DFT results

Crystal & Space group & Case & Method & Remark & Highest zone-center phonon [cm⁻¹] \\
\hline
tetragonal AgInS2 & - & strained +3% in shear between [100] and [001] & DFT (PBEsol) & without LO-TO splitting & 313 \\
tetragonal RuRh2Pt & No. 119 & - & PET-OMat-S (machine-learned potential) & without LO-TO splitting & 204 \\
trigonal CsCdGaCl6 & No. 149 & - & r2SCAN meta-GGA & without LO-TO splitting & 278 \\
KRhSe2 & R3m & - & DFT (PBEsol) & without LO-TO splitting & 237 \\
orthorhombic Sc2GaP & No. 63 & - & DFT (PBEsol) & without LO-TO splitting & 377 \\
orthorhombic V2TaMoSi4 & No. 25 & - & DFT (PBEsol) & without LO-TO splitting & 433 \\
Rb3BAs2 & C2/c & at 3 GPa & PBEsol0 & without LO-TO splitting & 1046 \\
monoclinic Hg3TeS2 & No. 5 & with the lattice vectors of Cd3TeS2 & r2SCAN meta-GGA & without LO-TO splitting & 325 \\
monoclinic W2OF8 & No. 12 & - & DFT-LDA & without LO-TO splitting & 897 \\
SrCaTi2N4 & P4mm & - & r2SCAN+D3(BJ)-ATM & without LO-TO splitting & 843 \\
orthorhombic TaPt5 & No. 65 & at 8 GPa & HSE06 hybrid DFT & without LO-TO splitting & 195 \\
ZrAuAg4 & P6/mmm & - & SevenNet-l3i5 (machine-learned potential) & without LO-TO splitting & 158 \\